* SiF3-NHSiH3 cluster model of silicon nitride at the third transition state of Si–N cleavage by HCl(aq), 3 further explicit waters, etchant at 1 mol/L, its parts already together, associative path; at this point: Si-Cl forms and Si-N breaks: B3LYP-D4/C-PCM Si–N(leaving group) distance 4.079 Å, modulus of the imaginary frequency ωi 76 cm⁻¹, bond-forming Si–Cl distance 2.799 Å, angle θ between the incipient bond and the bond to the leaving group (LG) 57 °
* reactant complex of the gas-phase reaction Si(CH3)3(N(CH3)2) + SiH3OH → Si(CH3)3(OSiH3) + HN(CH3)2, singlet; second reactant: a molecular model of a lone silanol, in its smallest model; surface modeled: silica: ωB97X-D3(BJ) d(Si–N) for the bond broken by the reaction 1.76 Å, Si–N Mayer BO (bond cleaved in the reaction) 0.93, d(H–O) for the bond broken by the reaction 0.99 Å, H–O Mayer BO (bond cleaved in the reaction) 0.87, Si–O distance (bond formed in the reaction) 3.69 Å, Mayer bond index of the Si-O bond that the reaction creates 0.00
* the second intermediate in the aqueous cleavage of the Si-N bond of Si(OSiH3)2(OH)-NHSiH3 (a cluster model of silicon oxynitride) by water (helped by H3PO4), 3 further explicit waters, etchant at 1 mol/L, associative path; at this point: adduct: B3LYP-D4/C-PCM Si–N(leaving group) distance 2.040 Å
* gas-phase reaction Si(CH3)3(N(CH3)2) + cyclo[NHSiH2NHSiH2] → Si(CH3)3(NHSiH2NHSiH2N(CH3)2), second reactant: a molecular model of a silazane ring of two Si; surface modeled: silicon nitride: ωB97X-D3(BJ) (remark: a structure keeps a stray imaginary mode) length of the reacting Si–N bond in the second reactant 1.73 Å, Mayer bond order of the second reactant's reacting silicon–nitrogen bond 1.05, net atomic charge of the reacting Si in reactant 2 by Hirshfeld partitioning 0.42 e
* sixth transition state in the aqueous cleavage of the Si-N bond of Si(NH2)3-NHSiH3 (a cluster model of silicon nitride) by water (helped by H2SO4), 3 further explicit waters, etchant at 1 mol/L, its parts already together, associative path; at this point: H transfer: B3LYP-D4/C-PCM (remark: the vibrations don't confirm a saddle) Si–N(leaving group) distance 1.792 Å
* sixth transition state in the aqueous cleavage of the Si-N bond of Si(NH2)2F-NHSiH3 (a cluster model of silicon nitride) by H2F3⁻, 3 further explicit waters, etchant at 1 mol/L, associative path; at this point: Si-N breaks: B3LYP-D4/C-PCM Si–N(leaving group) distance 3.103 Å, modulus of the imaginary frequency ωi 110 cm⁻¹
* third intermediate in the aqueous cleavage of the Si-N bond of SiF3-NH2 (a cluster model of silicon nitride) by H3PO4, 3 further explicit waters, etchant at 1 mol/L, associative path; at this point: adduct: B3LYP-D4/C-PCM Si–N(leaving group) distance 1.931 Å
* intermediate in the aqueous cleavage of the Si-N bond of Si(NHSiH3)2(OH)-NHSiH3 (a cluster model of silicon nitride) by water (helped by HF), 3 further explicit waters, etchant at 1 mol/L, associative path; at this point: adduct: B3LYP-D4/C-PCM Si–N(leaving group) distance 2.018 Å
* transition state of the gas-phase ligand exchange SiH3N(CH3)2 + AlH(CH3)2 → SiH4 + Al(N(CH3)2)(CH3)2, via the spin-singlet route: ωB97X-D3(BJ) breaking Si–N bond length 2.01 Å, MBO(Si–N) for the breaking bond 0.56, breaking Al–H bond length 1.77 Å, MBO(Al–H) for the breaking bond 0.39, r(Si–H) for the bond being formed 1.65 Å, Mayer bond order (MBO) of the Si–H bond being formed 0.55
* gaseous Si(NMe2)3(OiPr), name: tris(dimethylamino)(isopropoxy)silane: ωB97X-D3(BJ) Si–N interatomic distance (central atom to ligand) 1.719 Å, d(Si–O) 1.649 Å, smallest N–Si–N valence angle 106 °, maximum bond angle θ(N-Si-N) 114 °, smallest N–Si–O bond angle 103 °, maximum bond angle θ(N-Si-O) 115 °
* the second transition state in the aqueous cleavage of the Si-N bond of Si(NH2)2(OH)-NHSiH3 (a cluster model of silicon nitride) by F⁻ with NH4⁺, 3 further explicit waters, etchant at 1 mol/L, its parts already together, associative path; at this point: H transfer: B3LYP-D4/C-PCM Si–N(leaving group) distance 1.741 Å, modulus of the imaginary frequency ωi 1074 cm⁻¹
* first intermediate in the aqueous cleavage of the Si-N bond of Si(OH)3-N(SiH3)2 (a cluster model of silicon nitride) by HF2⁻ with NH4⁺, 3 further explicit waters, etchant at 1 mol/L, its parts already together, associative path; at this point: adduct: B3LYP-D4/C-PCM Si–N(leaving group) distance 1.755 Å, Si-F bond length (entering group) 1.751 Å, angle between the newly bound group and the leaving group at the reaction center 91 °
* gas-phase reaction Hf(CH3O)(MeCp)2(CH3) + cyclo[NHSiH2NHSiH2] → Hf(NHSiH2NHSiH2CH3)(CH3O)(MeCp)2, second reactant: a molecular model of a silazane ring of two Si; surface modeled: silicon nitride: ωB97X-D3(BJ) (remark: a structure keeps a stray imaginary mode) length of the reacting Si–N bond in the second reactant 1.73 Å, Mayer bond order of the second reactant's reacting silicon–nitrogen bond 1.05, net atomic charge of the reacting Si in reactant 2 by Hirshfeld partitioning 0.42 e
* fourth transition state in the aqueous cleavage of the Si-N bond of SiF3-NHSiH3 (a cluster model of silicon nitride) by water (helped by NH3), 3 further explicit waters, etchant at 1 mol/L, associative path; at this point: H transfer: B3LYP-D4/C-PCM Si–N(leaving group) distance 1.987 Å, modulus of the imaginary frequency ωi 735 cm⁻¹
* gas-phase ligand exchange SiH3N(CH3)2 + AlH3 → SiH4 + AlH2(N(CH3)2): ωB97X-D3(BJ) length of the reacting Si–N bond in the first reactant 1.72 Å, Si–N Mayer bond order in the first reactant (reacting bond) 1.11, Hirshfeld partial charge on the Si atom of the first reactant 0.34 e, length of the reacting Al–H bond in the second reactant 1.59 Å, Mayer bond order of the second reactant's reacting aluminum–hydrogen bond 0.95, Hirshfeld charge at the Al center of the second reactant 0.49 e
* the first transition state in the aqueous cleavage of the Si-N bond of Si(NH2)3-N(SiH3)2 (a cluster model of silicon nitride) by H3PO4, 3 further explicit waters, etchant at 1 mol/L, associative path; at this point: Si-O forms: B3LYP-D4/C-PCM Si–N(leaving group) distance 1.720 Å, modulus of the imaginary frequency ωi 40 cm⁻¹, bond-forming Si–O distance 2.715 Å, angle θ between the incipient bond and the bond to the leaving group (LG) 85 °
* first saddle point on the reaction path for Si–N bond breaking by water with H3PO4 assistance in the water-solvated SiN_x model cluster Si(NH2)3-NHSi(OH)3, 3 further explicit waters, etchant at 1 mol/L, associative path; at this point: Si-O forms: B3LYP-D4/C-PCM Si–N(leaving group) distance 1.714 Å, modulus of the imaginary frequency ωi 130 cm⁻¹, bond-forming Si–O distance 2.407 Å, angle θ between the incipient bond and the bond to the leaving group (LG) 87 °
* first transition state in the aqueous cleavage of the Si-N bond of Si(OH)3-N(SiH3)2 (a cluster model of silicon nitride) by two HF, 3 further explicit waters, etchant at 1 mol/L, its parts already together, associative path; at this point: Si-F forms: B3LYP-D4/C-PCM Si–N(leaving group) distance 1.721 Å, modulus of the imaginary frequency ωi 123 cm⁻¹, bond-forming Si–F distance 2.261 Å, angle θ between the incipient bond and the bond to the leaving group (LG) 84 °
* the third intermediate in the aqueous cleavage of the Si-N bond of Si(NH2)3-NHSiH3 (a cluster model of silicon nitride) by HF2⁻ with NH4⁺, 3 further explicit waters, etchant at 1 mol/L, its parts already together, associative path; at this point: adduct: B3LYP-D4/C-PCM Si–N(leaving group) distance 2.042 Å, Si-F bond length (entering group) 1.722 Å, angle between the newly bound group and the leaving group at the reaction center 180 °
* third transition state in the aqueous cleavage of the Si-N bond of Si(NHSiH3)2F-NHSiH3 (a cluster model of silicon nitride) by HF with HCl, 3 further explicit waters, etchant at 1 mol/L, its parts already together, associative path; at this point: Si-O forms: B3LYP-D4/C-PCM Si–N(leaving group) distance 1.879 Å, modulus of the imaginary frequency ωi 90 cm⁻¹, bond-forming Si–O distance 2.913 Å, angle θ between the incipient bond and the bond to the leaving group (LG) 75 °
* second intermediate in the aqueous cleavage of the Si-N bond of Si(NH2)3-NH2 (a cluster model of silicon nitride) by water (helped by acetic acid), 3 further explicit waters, etchant at 1 mol/L, associative path; at this point: adduct: B3LYP-D4/C-PCM Si–N(leaving group) distance 2.073 Å, Si-O bond length (entering group) 1.762 Å, angle between the newly bound group and the leaving group at the reaction center 178 °
* second transition state in the aqueous cleavage of the Si-N bond of Si(NHSiH3)2F-NHSiH3 (a cluster model of silicon nitride) by water (helped by NH4⁺), 3 further explicit waters, etchant at 1 mol/L, associative path; at this point: H transfer: B3LYP-D4/C-PCM Si–N(leaving group) distance 1.821 Å, modulus of the imaginary frequency ωi 908 cm⁻¹
* fourth intermediate in the aqueous cleavage of the Si-N bond of Si(NH2)2F-NHSiH3 (a cluster model of silicon nitride) by acetic acid, 3 further explicit waters, etchant at 1 mol/L, associative path; at this point: adduct: B3LYP-D4/C-PCM Si–N(leaving group) distance 1.803 Å
* the third intermediate in the aqueous cleavage of the Si-N bond of Si(NH2)2F-NHSiH3 (a cluster model of silicon nitride) by HF, 4 further explicit waters, etchant at 1 mol/L, associative path; at this point: adduct: B3LYP-D4/C-PCM Si–N(leaving group) distance 1.782 Å, Si-O bond length (entering group) 1.762 Å, angle between the newly bound group and the leaving group at the reaction center 91 °